First-principles data

SnCo3Ge2 in P6/mmm
functional: DFT-PBEsol
DOS within ~0.4 eV of E_F: 0.545 states/eV per atom

Sc2BiSe in R-3m
functional: HSEsol
DOS within ~0.4 eV of E_F: 0.380 states/eV per atom

Sn4S2OSe3Te2 in Pm
functional: DFT (LDA)
DOS within ~0.4 eV of E_F: 0.261 states/eV per atom

Al8CoLa2 in P4/mmm
functional: hybrid DFT (HSE06)
DOS within ~0.4 eV of E_F: 0.276 states/eV per atom

SnGaIr2Sr in Cmme, Sb substitutional on Sn, 1 of 6 replaced
functional: DFT-PBEsol
DOS within ~0.4 eV of E_F: 0.447 states/eV per atom

Hf4C3Ge in P63/mmc
functional: DFT (r2SCAN)
DOS within ~0.4 eV of E_F: 0.199 states/eV per atom

Pd3NiGe4 in Pm, Sn substituting for Ge (next to 2 Ge, 2 Ni and 4 Pd), 1 in 16
functional: AM05
DOS within ~0.4 eV of E_F: 0.307 states/eV per atom

In2CuPd9 in P4/mmm, neutral Pd vacancy defect (site 4 of 4), 24 atoms per supercell
functional: hybrid DFT (HSE06)
DOS within ~0.4 eV of E_F: 0.496 states/eV per atom

AgAu in P-6m2, Cd substitutional on Au, 5.56% Cd-doped
functional: DFT-PBEsol
DOS within ~0.4 eV of E_F: 0.312 states/eV per atom

Hf4Ni7PdSn4 in P-43m
functional: DFT-PBEsol
DOS within ~0.4 eV of E_F: 0.538 states/eV per atom
modulus of rigidity (Hill average): 52.42 GPa
Young's modulus (Voigt–Reuss–Hill average): 142.6 GPa
highest Γ-point phonon frequency of the simulation cell: 202.0 cm-1
mixing enthalpy with respect to Fm-3m HfPd2Sn and Fm-3m HfNi2Sn: 11.46 meV atom⁻¹
isotropic Poisson ratio (VRH): 0.360

Mo3Ni2N in P4132, neutral C interstitial, 24-atom cell
functional: BEEF-vdW
remark: doubtful: the average over energy may be far from the value at the Fermi level itself, and can even change the other way
DOS within ~0.4 eV of E_F: 0.581 states/eV per atom

C15 Al2La, neutral N in an interstitial position, 24 atoms per supercell
functional: BEEF-vdW
DOS within ~0.4 eV of E_F: 0.586 states/eV per atom

W2Nb2S5Te3 in P3m1
functional: optB88-vdW
DOS within ~0.4 eV of E_F: 0.487 states/eV per atom

HfNb2VO8 in Cmmm, P substituting for O (next to 1 Hf and 2 Nb), 1 in 16
functional: DFT-PBEsol
DOS within ~0.4 eV of E_F: 0.406 states/eV per atom
spin polarisation near the Fermi level: 67.74 %
total magnetization of the cell: 4.565 μB
largest local magnetic moment (spin contribution): 1.468 μB

In2Y6CO in Fm-3m
functional: MS1
DOS within ~0.4 eV of E_F: 0.406 states/eV per atom

CuAl2-type FeGe2, Re substitutional on Ge, 1 of 16 replaced
functional: optB86b-vdW
DOS within ~0.4 eV of E_F: 0.636 states/eV per atom
spin polarisation near the Fermi level: -20.49 %
total magnetization of the cell: 10.13 μB
largest local magnetic moment (spin contribution): 1.381 μB